Simulation summary

At the HSE06 level, V_O near the nitrided SiO2/polar-face 4H-SiC interface (in amorphous SiO2, 4.3 Å from interface 2 (nitrided SiO2 on C-face 4H-SiC(000-1)), site bonded to 2 Si) (remark: one site in one model; not converged with the cell's size; this method missed its lab check; includes rebonding) shows a total mass-weighted displacement, +2/0 of 15.5 amu^½ Å.
At the rev-vdW-DF2 level, the cyclo[CH2CH2CH2CH2CH2CH2CH2CH2] ring adsorbed on Si-terminated PtSi(011) (b < a < c setting) shows a longest C-C bond length in the adsorbate of 1.54 Å.
At the LAK on r2SCAN geometries level, a Ga atom (bonded to 4 O; 3.09 Å from the defect) at an O vacancy (charge 0; the missing O was bonded to 1 Ga and 2 Zn; nearest metals Ga at 1.4 Å, Zn at 1.6 Å, Zn at 2.2 Å, Ga at 3.1 Å and Ga at 3.5 Å) in gallium zinc oxide (amorphous, 1 Ga per 1 Zn) (remark: such values missed their lab check; a learned potential made the glass) shows a ⁷¹Ga quadrupolar coupling constant C_Q of 17.0 MHz.
At the PBEsol level, (110) cleavage through a layer of substitutional Ni on Fe sites in Fe [Im-3m] (Ni coverage 4.55 atoms nm⁻² or 1 per 4 primitive 1×1 cells, no net cell charge, cleavage through a 1.97 Å interlayer gap) shows a tensile stress across the cleavage plane when rigidly opened by 2.2 Å of 7.03 GPa.
According to r2SCAN-D4//ωB97X-D3(BJ), gaseous Mo(CO) (name: carbonylmolybdenum) (remark: not checked against measurements; not a one-electron transition, so may not be a spectrum's first strong band) has a vertical electron affinity of 0.74 eV.
According to transition-state theory on rev-vdW-DF2//r2SCAN+rVV10 (no better than guessing on published processes), the initial uptake of tricarbonyl(trimethylenemethane)ruthenium with no inhibitor on Si(100)-(2×1), with one H on each dimer atom versus amorphous SiO2 with 4.1 OH per nm² (precursor at 10 Pa) (remark: this method missed its lab check on sticking probabilities; first steps on ideal surfaces, not a film's selectivity; one patch of a glass that a learned potential made; the limits are for a further step that takes 1 s or no time; the reference surface relaxed to a lower form; the slab has a lower form; this approach missed its lab check on selectivity; uptake on H-terminated Si is rough) has a lower-bound log10 uptake selectivity (rate on H-terminated Si over rate on SiO2) at 250 °C of -6.9, a lower-bound log10 uptake selectivity (rate on H-terminated Si over rate on SiO2) at 350 °C of -6.5, an upper limit of the log10 uptake rate ratio, H-terminated Si vs. SiO2, at 250 °C of -4.6 and an upper limit of the log10 uptake rate ratio, H-terminated Si vs. SiO2, at 350 °C of -1.4.
According to rev-vdW-DF2, Al(C2H5)3 adsorbed on Al/Sc-terminated Al3Sc(111) precovered with 6.9 Cl per nm² (1.16 nm² cell) (remark: this method missed its lab check on clean surfaces; it binds differently on the clean surface) has an adsorption energy difference from the bare surface (positive if weaker) of 0.65 eV.
According to CCSD(T)//ωB97X-D3(BJ), gaseous SbH2(tBu) (name: (tert-butyl)dihydridoantimony) (remark: not checked against measurements; the ion is at best metastable) has an EA_ad of -0.52 eV and a vertical detachment energy of the anion of 0.54 eV.
At the r2SCAN+rVV10 level, one Ir atom on a suspended graphene membrane with a four-atom pore made by removing one C and the three atoms bonded to it (adatom at its binding site) (remark: the spin state depends on the k-mesh) shows a Hirshfeld atomic spin moment, Ir of 0.00 Bohr magnetons and a total spin magnetic moment of 0 Bohr magnetons.
At the r2SCAN+rVV10 level, anatase TiO2 co-doped with 1 Be and 1 W on Ti sites per 8 formula units (stress-free P1 structure, lowest-energy arrangement identified) (remark: not checked against measurements) shows a greatest distance of any O atom from its ideal site of 0.23 Å.
According to RPBE//r2SCAN+rVV10, the reaction BuPO3H2 → C4H10O3P* + H* (by C-H scission; BuPO3H2 = butylphosphonic acid) on clean molybdenum (110) surface (supercell area of 1.12 nm²) (remark: not checked against measurements) has an energy of the adsorbed products relative to the separated reactants, with surface annealing of -0.32 eV.
At the a collision-limit estimate on CCSD(T)//PBE0-D3(BJ) level, the gas-phase reaction WCl5(py) → WCl5 + pyridine (py: pyridine) (remark: not checked against measurements; spin-orbit coupling is treated only roughly) shows an upper limit of log10 k∞ (k∞ in s⁻¹) at 200 °C of 4.7, an upper limit of log10 k∞ (k∞ in s⁻¹) at 300 °C of 7.1 and an upper limit of log10 k∞ (k∞ in s⁻¹) at 400 °C of 8.8.
At the LAK on r2SCAN geometries level, a Zn atom (bonded to 4 O; 2.58 Å from the defect) at an O vacancy (charge +2; the missing O was bonded to 2 Ga and 1 Zn; nearest metals Zn at 1.9 Å, Ga at 2.2 Å, Zn at 2.5 Å, Zn at 2.6 Å and Ga at 2.9 Å) in amorphous multicomponent oxide with In, Ga and Zn cations in a mole ratio of 1:1:2 (remark: such values missed their lab check; a learned potential made the glass; includes a lasting rearrangement of the glass) shows a ⁶⁷Zn quadrupole coupling constant (C_Q) of 24.6 MHz.
According to LDA, charge-compensated Ca-doped tetragonal HfO2 (P42/nmc) with Ca on 3.12% of cation sites and vacancies on 1.56% of O sites (polar-phase (111) in-plane lattice, ε∥ = 0%, this phase in its lowest-energy epitaxial orientation, single quasirandom Hf31CaO63 supercell) (remark: the same calculation in r2SCAN+rVV10 missed its lab check; the tetragonal cell is distorted, and is tetragonal only on average; linear only in small fields) has a mean static relative permittivity at constant strain of 30.9, an out-of-plane static permittivity at fixed strain, fourfold axis about 55° from the film normal of 36.4, a minimum principal value of the static relative permittivity tensor at fixed strain of 22.4, an intermediate principal static dielectric constant at constant strain of 29.6 and a highest principal static k value at fixed strain of 40.6.
At the HSE06 level, O-site N in amorphous In-Zn mixed oxide ([In]:[Zn] = 1:5) (mean value over the sites) (remark: a learned potential made the glass; not checked against measurements, and a related check on crystals missed; a single hole may be bound too weakly) shows an effective U parameter (correlation energy) of -0.29 eV.
At the DD-r2SCAN level, As_O in beta-Ga2O3 (oxygen site having 3 gallium neighbours, mean distance 1.87 Å, excess of spin-up over spin-down worth 1 μB at charge +2 and 0 μB at charge +1, charge +2 relaxed to a metastable form) (remark: one charge is never the lowest (negative U); the host also self-traps holes; from an extrapolated curve; such barriers missed their lab check, and real ones can be far lower) shows a classical hole capture barrier at charge +1 from the configuration coordinate diagram of 0.18 eV.
According to r2SCAN+rVV10, the reaction O-H* + HfI4 → O-HfI3* + HI at a full inhibitor layer of aniline (bound by aniline + OH* → C6H6N* + H2O; 4.2 per nm²), less one molecule per cell, on a-HfO2 (6.7 OH/nm²) (supercell area of 1.19 nm²) (remark: one patch of a glass that a learned potential made) has a Bader partial charge on the reacting H atom in the transition-state structure of 0.13 e, a Bader partial charge on the reacting Hf atom in the transition-state structure of 2.28 e and a Bader partial charge on the reacting I atom in the transition-state structure of -0.11 e.
According to a mean-field microkinetic model on optB88-vdW//rev-vdW-DF2 (worse than guessing on published processes), thermal ALD of Ni2Si on Ni-terminated δ-Ni2Si(100) (axes b < a < c) from Ni(dmap)2, then SiH2Cl2 (doses: 10 Pa for 2 s then 100 Pa for 10 s, with 5 s purges, dmap: 1-dimethylamino-2-propoxide) (remark: this model missed its lab check; growth from the precursor alone may be false; the model has no sink for the precursor's carbon, so any that stays limits growth; some by-products' volatility is assumed; self-limited growth, off the film's composition, with solid SiO2 favoured) has a net GPC (Ni, 200 °C) of 1.6 atoms/nm² and a net GPC (Si, 200 °C) of 2.2 atoms/nm².
According to optB86b-vdW on r2SCAN geometries, vacancy-assisted molybdenum migration in CNTi2 [I4_1/amd] (ordered alloy, substitutional on the Ti site, paired with a Ti vacancy) (remark: the same calculation in r2SCAN missed its lab check; diffusion in real samples may be far faster) has a diffusion activation energy at the equilibrium vacancy concentration, bulk Ti reference of 10.09 eV.
At the r2SCAN level, a Ga atom (bonded to 4 O; 3.10 Å from the defect) at interstitial H (charge -1; as a hydroxyl; nearest metals Ga at 2.4 Å, Zn at 2.5 Å, Ga at 3.1 Å, Ga at 3.6 Å and Zn at 3.6 Å) in reduced-density amorphous InGaZnO4 (ρ = 5.24 g cm⁻³) (remark: such values missed their lab check; a learned potential made the glass; it may ionize in a larger cell; metals trap two of the electrons, and in HSE06 such forms are almost never as stable as charge +1; includes a lasting rearrangement of the glass) shows a ⁷¹Ga quadrupolar coupling constant C_Q of -14.7 MHz and a ηQ of 0.66.
At the PBE0-D3(BJ)//ωB97X-D3(BJ) level, the gas-phase ion-pair formation e⁻ + ZrEtCl2 → ZrCl2⁻ + C2H5⁺ + e⁻ (remark: not checked against measurements) shows a 0 K thermochemical threshold energy of 9.84 eV.
At the rev-vdW-DF2 level, the reaction SiClI* → SiCl* + I* on Si-terminated TiSi(210) (axes b < c < a) (remark: not checked against measurements) shows a reaction energy for separately adsorbed reactants and products of 0.09 eV.
According to RPBE, Cl/β-Mo2N(001) (single adatom, clean surface) (remark: not checked against measurements) has an energy change on adsorbing an isolated atom on the surface (negative if bound) of -3.571 eV.
According to transition-state theory on HSE06-D3(BJ)//r2SCAN+rVV10 with a ωB97M-V cluster correction, the etch step (*O)(*Si)(*SiH)SiH + HCl(g) → (*Si)(*SiH)SiHCl + *OH (HCl breaking the Si-O back bond; O inserted in one of its back bonds) on Si(100)-(2×1), with one H on each dimer atom (1.18 nm² cell) (remark: r2SCAN+rVV10 missed its lab check on barriers) has a decadic logarithm of the barrier-crossing frequency per vacant site in s⁻¹ from the gas at 1 Torr and 25 °C of -12.1, a decadic logarithm of the barrier-crossing frequency per vacant site in s⁻¹ from the gas at 1 Torr and 250 °C of -5.8, a decadic logarithm of the barrier-crossing frequency per vacant site in s⁻¹ from the gas at 1 Torr and 600 °C of -2.4, a log10 of the rate constant in s⁻¹ for reaction from the adsorbed state at 25 °C of -7.0, a log10 of the rate constant in s⁻¹ for reaction from the adsorbed state at 250 °C of 1.1 and a log10 of the rate constant in s⁻¹ for reaction from the adsorbed state at 600 °C of 5.3.
At the ωB97M-V/SMD//B3LYP-D4 level, HF2⁻-induced Si–H bond rupture in Si(SiH3)F2-H (a molecular model of silicon) in aqueous media (explicit solvation by 3 further H2O, 1 mol dm⁻³ etchant, by an associative mechanism) (remark: this method missed its lab check) shows an electronic energy of the post-reaction complex with respect to the separated reactants of -155.8 kJ mol⁻¹.
At the DD-RSH-CAM level, As_Al in Al7N8Sc [Cm] (alloy with ordered site occupancy, 2a crystallographic site with 4 adjacent nitrogen atoms, 1.91 Å away on average) (remark: a charge may not be stable) shows a (4−/2−) thermodynamic transition level above the valence band edge of 5.72 eV and a (4−/2−) thermodynamic transition level below the conduction band edge of 0.29 eV.
According to r2SCAN ΔSCF on r2SCAN+rVV10 geometries, an N atom (bonded to 3 C and Al) of intact adsorbed AlH3(NMe3) on RuAl(110) (clean surface) (coverage 1.00 × 10¹⁴ cm⁻²) (remark: its lab check passed, but had no case like this; partly dissociated, with a bond stretched by over 18%; the hole is probably overscreened in this small cell) has a N 1s core-level binding energy relative to EF (calibrated against one experimental peak) of 401.06 eV.
According to r2SCAN with HSE06 band edges + a polaron self-interaction correction, La on Ti's site in rhombohedral BaTiO3 [R3m] (remark: this method missed its lab check on levels) has a ZPL energy for electron capture by the 0 charge state of 3.41 eV, an E_rel (e⁻ capture at q = 0) of 1.18 eV, an average phonon energy for electron capture in charge state 0 of 52 meV, a lower bound on the electron–phonon coupling strength (Huang–Rhys S) for electron capture at defect charge 0 of 22.6, a classical nonradiative multiphonon (NMP) barrier for electron capture in charge state 0 of 1.06 eV and a PL FWHM (300 K, electron capture, initial charge 0) of 0.67 eV.
At the r2SCAN+rVV10 level, the reaction CH3S* → CH3* + S* at a full inhibitor layer of methanethiol (bound by MeSH → CH3S* + ½ H2; 6.2 per nm²) on bare TiN(100) (1.78 nm² cell) (remark: this method missed its lab check on layers' densities and losses) shows an activation barrier of 1.83 eV.
According to PBEsol (partly with r2SCAN force constants) + T-matrix and Boltzmann transport, Si_Be in wurtzite BeO (electrically neutral, 1x10^20 defects/cc) (remark: the same calculation in r2SCAN missed its lab check; rough, as a distortion around the defect is nearly unstable) has a mean defect scattering rate of 3 THz phonons of 160 ns⁻¹, a mean defect scattering rate of 4 THz phonons of 44 ns⁻¹, a mean defect scattering rate of 6 THz phonons of 230 ns⁻¹, a mean defect scattering rate of 8 THz phonons of 170 ns⁻¹, a mean defect scattering rate of 12 THz phonons of 150 ns⁻¹ and a mean defect scattering rate of 16 THz phonons of 150 ns⁻¹.
According to rev-vdW-DF2, the dissociation of adsorbed Ta(CH2) into adsorbed Ta and adsorbed CH2 on the Al-terminated Al3Ta(110) surface (remark: the saddle has no imaginary mode on a rigid slab) has a length of the breaking Ta-C bond in the transition state of 5.49 Å, a Bader charge on the adsorbate in the transition state (net) of -2.61 e and a ZPE(TS) − ZPE(reactant state) of 0.03 eV.
According to PBEsol on HSE06 geometries, Cu_C in cubic diamond (C) (charge -1, spin 1, about C2v symmetry, nucleus: C with 3 C at 1.47 to 1.50 Å and 1 Cu at 1.77 Å, 1.77 Å from the atom with the most spin, mean of 2 alike) has an A_iso(¹³C) of 3.24 MHz, a b(¹³C) (where A∥ = a + 2b) of 7.57 MHz and a spin density integrated over the atom's Voronoi cell of 0.125 electrons.